Simulation summary

Crystal	Space group	Case	Method	Result
Nb9PdAs7 (11-20) surface	P-6, hexagonal	outermost layer Nb, subsurface 3 As, Nb, 2 Nb and Nb2As3 and, on the other side, outermost layer 2 Nb, subsurface As	DFT-r2SCAN	mean surface energy 1.79 J/m²; mean tensile surface stress averaged over directions 0.5 N/m
GaNb4S8	F-43m	(111) surface, ending in Nb over 3 S and, on the other side, ending in Ga over S	DFT-r2SCAN	mean surface energy 0.67 J/m²; mean tensile surface stress averaged over directions -0.1 N/m
Be2Sn2As3P	C2	(11-1) surface, ending in As over Sn and, on the other side, ending in As over BeSn	DFT-r2SCAN	mean surface energy 0.86 J/m²; empty surface states below conduction bottom 0.48 eV; mean tensile surface stress averaged over directions 0.5 N/m
Ce2CrN3 (011) surface	Immm, orthorhombic	outermost layer half a plane of N, subsurface Cr and, on the other side, outermost layer half a plane of N, subsurface Ce	DFT-r2SCAN	mean surface energy 1.86 J/m²; mean tensile surface stress averaged over directions -0.8 N/m
CsNi2F6	Fd-3m	(111) surface, ending in 3 F over 3 Ni and, on the other side, ending in 3 F over Cs	DFT-r2SCAN	mean surface energy 0.54 J/m²; mean tensile surface stress averaged over directions 0.5 N/m
MgZr3N (110) surface	Pm-3m, cubic	outermost layer 2 Zr, subsurface MgZrN and, on the other side, outermost layer MgZrN, subsurface 2 Zr	DFT-r2SCAN	mean surface energy 2.12 J/m²; mean tensile surface stress averaged over directions 1.7 N/m
Ba2Ti6O13	C2/m	(100) surface, ending in O over Ba and, on the other side, ending in Ba over O	r2SCAN+U	mean surface energy 1.00 J/m²; filled surface states above valence top 0.40 eV; mean tensile surface stress averaged over directions 0.5 N/m
Tb3Cu3Sb4 (100) surface	I-43d, cubic	outermost layer Cu (out of TbCu), subsurface 2 Sb and, on the other side, outermost layer Tb (out of TbCu), subsurface 2 Sb	DFT-r2SCAN	mean surface energy 1.14 J/m²; mean tensile surface stress averaged over directions -0.1 N/m